DFT results

According to r2SCAN, Cs2PbSn2Te4 (space group C2/m) has an electron effective mass of 0.34 m₀.
At the r2SCAN level, Al2SeSTe (space group Cc) (remark: doubtful) shows an electron effective mass of 0.45 m₀.